rhombohedral LAO (R3̄c, no. 167), Mg_{Al}-V_{O} associate, charge -1 / r2SCAN (remark: such values missed their lab check, which had only other elements) / initial-state La 3d core-level binding energy shift relative to the pristine crystal for an atom 2.7 Å from the defect center -0.28 eV / initial-state Al 2p core-level binding energy shift relative to the pristine crystal for an atom 2.8 Å from the defect center -0.11 eV / La 3d binding-energy shift from the defect-free crystal in the initial-state approximation (average of 2 atoms 2.8 Å from the defect center) -0.36 eV / initial-state La 3d core-level binding energy shift relative to the pristine crystal for an atom 2.9 Å from the defect center -0.41 eV / initial-state La 3d core-level binding energy shift relative to the pristine crystal for an atom 3.9 Å from the defect center -0.06 eV
gas-phase reaction SiH₂FN(CH₃)₂ + HF → SiHF₂N(CH₃)₂ + H₂ / r2SCAN-D4//ωB97X-D3(BJ) (remark: the same calculation in ωB97M-V missed its lab check on activation energies) / enthalpic barrier at 298 K from infinitely separated reactants along the singlet reaction path 77.7 kJ/mol
sphalerite zinc telluride, point defect V_{Zn}, net spin 1 μB at charge -1 and 0 μB at charge -2 / HSE06 / (−1/−2) CTL above the VBM 0.46 eV / (−1/−2) CTL below the CBM 1.79 eV
the reaction (CH3)2NNH2* → CH3N(CH2)NH2* + H* on Ru(0001) precovered with 9.8 O per nm², 1.02 nm² cell / RPBE//rev-vdW-DF2 (remark: any barrier to entering the layer is left out) / transition-state energy relative to the gas-phase reactant 0.64 eV
I* on Al/Ni-terminated NiAl(110) bearing 7.5 I* per nm², 0.94 nm² cell / r2SCAN+rVV10//rev-vdW-DF2 (remark: the same calculation in rev-vdW-DF2 missed its lab check on clean surfaces; the layer rearranges into a higher form than its reference, and a lower one may exist) / energy of adsorption (negative = exothermic) -1.54 eV / change in adsorption energy relative to the clean surface (positive = weaker binding) 1.36 eV
hydroxylated monoclinic HfO₂(1̄11) slab carrying 2.3 bridging and 2.3 terminal OH groups per square nanometer, band of the bend of OH bonded to two Hf (the lower in wavenumber of 2 such; one mode per cell) at the reacting site before the step O-H* + Ru(EtCp)(dmpd) → O-Ru(EtCp)* + Hdmpd (dmpd = 2,4-dimethylpentadienyl), 1.3 nm² cell / PBEsol (remark: not checked against measurements) / integrated IR absorption intensity per cell, polarised along the surface normal 25 km/mol
clean Ta(110), Ti atom (in Cl2Ti; bonded to 2 Cl, and to 3 Ta of the surface) of the adsorbed product of the step TiCl3* → TiCl2* + Cl* (earlier: TiCl4 dissociates at its bond to Cl), coverage 0.81 per nm² / r2SCAN ΔSCF on r2SCAN+rVV10 geometries (remark: its lab check passed, but had no case like this; may be in another magnetic state; its calibration, in a metal, may not carry over; the product may have lower forms; may include a change of magnetic state; less sure for a transition metal in a compound) / BE(Ti 2p3/2) relative to the Fermi edge with single-line experimental calibration 452.91 eV
purple gold (Fm3̄m, no. 225), freestanding 2.34 nm thick membrane with (110) surface orientation, made, 11 atomic layers / RPBE on rescaled r2SCAN geometries (remark: not checked against measurements) / excess energy with respect to bulk at 0 K 0.102 eV/atom / surface excess energy based on nominal area at 0 K 1.02 J m-2
IGZO (P2/m, no. 10), Mg_{Zn}-W_{In} associate, Ga and Zn ordered in rows, charge +1, spin 1, on the In site with 6 O at a mean 2.19 Å, about C1 symmetry, nucleus: In with 6 O at 2.14 to 2.24 Å, 3.34 Å from the atom with the most spin, mean of 2 alike / HSE06 (remark: sensitive to the k-mesh; the isotropic part lacks core polarization) / ¹¹⁵In hyperfine A-tensor eigenvalue with the smallest absolute value 232 MHz / ¹¹⁵In A-tensor principal component (middle in magnitude) 233 MHz / largest-magnitude principal component of the indium-115 hyperfine interaction 241 MHz
an extra Y atom in amorphous Ta4N, relaxed from the largest voids, mean over sites / r2SCAN (remark: this method missed its lab check; a learned potential made the glass; single hops understate the barrier to diffusion) / min Em (single hop) 2.78 eV / solution energy at the transition state of the lowest-barrier hop (bulk Y reference) 4.09 eV
Ge in place of Ga at the 180° domain wall on (21-30) in wurtzite GaN, an IDB* with a kink every 2½ cells, whose step moves those kinks, charge +1, one defect per 87 Å² of wall / r2SCAN+rVV10 (remark: not checked against measurements; uncorrected for its images' field, which can attract the wall) / binding energy of the defect to the domain wall, positive for attraction 0.105 eV / magnitude of the energy change of the defect from one domain to the other 0.000 eV
amorphous SiO2 with 4.1 OH per nm², band of the O-H stretch of hydrogen-bonded OH bonded to Hf and Si (one mode per cell) at the reacting site before the step O-H* + O-HfBr3* → (O)2HfBr2* + HBr (earlier: HfBr4 binds at O-H and loses Br as HBr), 1.5 nm² cell / PBEsol (remark: one small patch, and a learned potential made the glass) / average interatomic distance in the bonds that stretch 0.996 Å
wurtzite aluminum nitride, Li_{Al}-Li_{Al} associate, charge -1, spin 1/2, about C1 symmetry, nucleus: N with 4 Al at 1.89 to 1.90 Å, 2.83 Å from the atom with the most spin / PBEsol on HSE06 geometries (remark: the ground state is unsure) / a_iso(¹⁴N) 5.29 MHz / axial part b of the ¹⁴N hyperfine interaction (A∥ = a_iso + 2b) 1.72 MHz / ¹⁴N NQCC 0.12 MHz / Voronoi atomic spin population ρ 0.033 electrons
diamond (carbon), N_{C}-V_{C} associate, charge -2, nearly C3v symmetry / PBEsol at r2SCAN's lattice / mean N–C distance (defect N to 3 C neighbours) 1.469 Å
reaction HCl* + O* → OH* + Cl* on Si-terminated ZrSi2(021) (axes c < a < b) / r2SCAN+rVV10//rev-vdW-DF2 (remark: the same calculation in rev-vdW-DF2 missed its lab check) / Ea relative to separately adsorbed reactants 0.01 eV
rutile GeO2 (P42/mnm), N on O's site next to N on O's site, charge 0, spin 1, about C2h symmetry, nucleus: Ge with 5 O at 1.86 to 1.92 Å and 1 N at 1.91 Å, 1.91 Å from the atom with the most spin, mean of 4 alike / HSE06 / germanium-73 quadrupole coupling constant (QCC) 33.0 MHz / EFG asymmetry parameter η 0.48 / Voronoi atomic spin population ρ -0.006 electrons / Ns↑ − Ns↓ in the atom's PAW sphere -0.006 electrons / integrated p spin density inside the atomic PAW sphere -0.009 electrons / d-projected spin magnetization within the atom's PAW sphere 0.002 electrons
amorphous In-Ga-O with In:Ga = 1:5, In atom (neighbours O at 2.07, 2.09, 2.10, 2.11 and 2.33 Å; nearest metal Ga at 2.99 Å; 2.66 Å from the defect) at interstitial H (charge +1; as a hydroxyl; nearest metals Ga at 2.3 Å, In at 2.4 Å, Ga at 2.5 Å, In at 2.7 Å and Ga at 2.8 Å) / r2SCAN ΔSCF (remark: not checked against measurements; a learned potential made the glass; without the cell's charged background, about 0.2 eV higher per unit of positive charge) / In 3d binding energy relative to the average for indium in the defect-free film -0.12 eV
amorphous Ga2O3, O atom (of a hydroxyl; neighbours Ga at 1.88 Å (which has 4 O), Ga at 1.96 Å (5 O); H at 0.982 Å; 0.98 Å from the defect) at interstitial H (charge +1; as a hydroxyl; nearest metals Ga at 2.5 Å, Ga at 2.5 Å, Ga at 2.7 Å, Ga at 2.9 Å and Ga at 3.1 Å) / HSE06 ΔSCF on r2SCAN geometries (remark: a learned potential made the glass; without the cell's charged background, about 0.2 eV higher per unit of positive charge) / O 1s binding energy relative to the average for oxygen in the defect-free film 1.61 eV
OH/4H-SiC(112̄0) (bare), coverage 0.93 per nm², intact / r2SCAN+rVV10 (remark: this method missed its lab check) / adsorption energy, defined as E(adsorbate/surface) − E(surface) − E(free adsorbate) -4.43 eV
CH₃ loss from SiH(CH₃)₃* to give SiH(CH₃)₂* and CH₃* on Ir(111) with a pre-existing adlayer of 7.8 CH₃ per nm², 1.03 nm² cell / rev-vdW-DF2 (remark: this method missed its lab check on clean surfaces' barriers; only an estimate, as no saddle converged) / forward barrier Ea,fwd, referenced to the adsorbed reactant 2.86 eV / transition-state energy relative to the gas-phase reactant 2.56 eV / transition-state destabilization relative to the clean surface, both energies referenced to the gas (positive = less stable) 2.01 eV
aqueous cleavage of the Si-Si bond of SiH2-SiH2 in the ring SiH2(SiH2)4 (a cluster model of amorphous silicon) by HF, 3 further explicit waters, etchant at 1 mol/L, direct path with no adduct / PBE0-D3(BJ)/SMD//B3LYP-D4 (remark: this method missed its lab check; the change with temperature is unreliable) / log10 of the pseudo-first-order Eyring rate constant per bond in s⁻¹ at 80 °C and 1 mol/L etchant -4.5
rutile (titania), vanadium-for-Ti substitution, net spin 0 μB at charge +1 and 1 μB at charge 0 / DD-r2SCAN (remark: depends on the cell's size; such barriers missed their lab check, and real ones can be far lower) / Marcus barrier height for electron trapping at the defect with charge +1 0.05 eV
the reaction Al(CH3)2Cl2* + NiCl* → Al(CH3)Cl2* + Ni(CH3)Cl* on Al-terminated Ni2Al3(10-11) / r2SCAN+rVV10//rev-vdW-DF2 (remark: the same calculation in rev-vdW-DF2 missed its lab check; the saddle is only one stage's, and another may be higher; DFT didn't follow the whole path) / Ea relative to separately adsorbed reactants 0.32 eV
bare amorphous Al2O3, C atom (bonded to 2 H, C and S) of intact adsorbed EtSH, coverage 0.90 per nm² / PBEsol ΔSCF on r2SCAN+rVV10 geometries (remark: its lab check passed, but had no case like this; one small patch, and a learned potential made the glass; at best metastable, as a reacted form is lower) / C 1s core ionization energy (relative to the vacuum level of the surface with no adsorbate, calibrated using one experimental peak) 291.79 eV
interstitial hydrogen near the interface between amorphous La₂O₃ and the underlying amorphous SiO₂, 2.4 Å into the amorphous SiO2 from interface 1, bonded to 1 O at charge +1, bonded to 1 Si at charge -1 / HSE06 (remark: one site in one model; this method missed its lab check) / isotropic 1H hyperfine parameter at the most spin-polarized atom in charge state 0 1439.9 MHz
Mo(110) with one threefold-site O atom per two top-layer Mo atoms (2×1 periodicity), N atom (in C9H24N3Zr; bonded to 2 C and Zr, and to 2 Mo of the surface) of reacted Zr(NEtMe)4 (split into C9H24N3Zr (on Mo and O) and C3H8N (on Mo)), coverage 0.55 per nm² / RPBE ΔSCF on r2SCAN+rVV10 geometries (remark: not checked against measurements; other products may be lower) / core-level N 1s binding-energy shift (relative to N bonded to 2 C and Zr in gaseous Zr(NEtMe)4, after adding the adsorbate-free surface's work function) 0.87 eV
Mg,Ta-codoped polar orthorhombic Hf₀.₅Zr₀.₅O₂ (Pca2₁) with 6.25% Mg and 12.5% Ta on the cation sites, stress-free, one quasi-random Hf13Zr13Ta4Mg2O64 cell / r2SCAN+rVV10 (remark: not checked against measurements) / tr(ε∞)/3 4.91
reaction W((CH3)3CN)2(N(CH3)2)2(g) + 2 AlH3(N(CH3)3)(g) → W(s) + 2 AlH3(g) + 6 CH3NCH2(g) + 3 C2H6(g) / optB88-vdW//rev-vdW-DF2 (remark: this method missed its lab check, putting depositions too far uphill) / reaction energy (electronic) 8.39 eV / free energy change of the reaction at 200 °C, 1 bar of each gas 1.43 eV / free energy change of the reaction at 300 °C, 1 bar of each gas 0.15 eV / free energy change of the reaction at 400 °C, 1 bar of each gas -1.12 eV
one C atom on free-standing monolayer h-BN with a four-atom hole (one N and its three neighbours) whose 6 rim atoms each carry one H / RPBE-D3(0) on r2SCAN+rVV10 geometries (remark: barely checked against measurements; a lower state that displaces an atom of the sheet isn't counted) / BE at the most stable site (vs. gas-phase atom, positive if bound) 3.18 eV / deepest-site energy with respect to the adsorbed atom on the undefected layer -2.15 eV
gaseous MnCp(CO)(NCMe), name: (acetonitrile)(carbonyl)(cyclopentadienyl)manganese / r2SCAN-D4//ωB97X-D3(BJ) (remark: a ground state's spin is unsure) / ΔEel(triplet → quintet) 0.77 eV
clean Pt(111), C atom (in CH2O; bonded to 2 H and O, and to Pt of the surface) of the adsorbed product of the step OMe* → H2C=O* + H* (earlier: OMe is adsorbed alone), coverage 0.94 per nm² / r2SCAN ΔSCF on r2SCAN+rVV10 geometries (remark: the program warned about the relaxation's electronic state; the product may have lower forms) / BE(C 1s) relative to the Fermi edge with single-line experimental calibration 284.54 eV
Si–Si bond-breaking reaction of F⁻ with Si(OH)₃-Si(SiH₃)₂GeH₃, a cluster model for SiGe, in water, 3 further explicit waters, etchant at 1 mol/L, associative path / ωB97M-V/C-PCM//B3LYP-D4 (remark: this method missed its lab check; the change with temperature is unreliable) / log10 of the pseudo-first-order Eyring rate constant per bond in s⁻¹ at 80 °C and 1 mol/L etchant 4.7